| formula | space group | theory | remark | ΔH_mix relative to YAg (Pm3̄m) and ScAg (Pm3̄m) [meV atom⁻¹] |
|---|---|---|---|---|
| Ag₂ScY | P4/mmm | LDA | doubtful: it includes the strain energy of another functional's geometry | 25.99 |